DFT results

r2SCAN+rVV10 gives the reaction 1/2 H2(g) → H(surface) on Ge(111), with one H on each top Ge atom, after adsorbing 3.2 H per nm² (1.25 nm² cell) (remark: this method missed its lab check on metals; a rebuilt layer, which a real surface needn't reach) a ΔEr averaged over coverage from 0 to this value of 0.26 eV and a mean energy change of the reaction on going from 1.6 nm⁻² to this coverage of 0.14 eV.
HSE06//r2SCAN+rVV10 predicts that the reaction H2O(g) → O(surface) + H2(g) on O-adsorbed diamond(100) (θ = 7.9 O/nm², clean starting surface: 2×1, symmetric dimers) (surface area of 1.01 nm² per cell) (remark: r2SCAN+rVV10 missed its lab check on metals; a rebuilt layer, which a real surface needn't reach; r2SCAN+rVV10's magnetism here may be an artefact) has a ΔEr averaged over coverage from 0 to this value of -0.19 eV.
RPBE//r2SCAN+rVV10 gives the reaction S(g) → S(surface) on initially bare Mo(211), after adsorbing 1.0 S per nm² (0.97 nm² cell) (remark: r2SCAN+rVV10 missed its lab check; r2SCAN+rVV10's magnetism here may be an artefact) a ΔEr averaged over coverage from 0 to this value of -5.35 eV.
RPBE//r2SCAN+rVV10 gives the reaction F(g) → F(surface) on initially clean Si(111)-(2×2) adatom–rest-atom surface after adsorption of 15.6 F atoms per nm² (surface area of 1.53 nm² per cell) (remark: r2SCAN+rVV10 missed its lab check on metals; a rebuilt layer, which a real surface needn't reach) a ΔEr averaged over coverage from 0 to this value of -4.97 eV.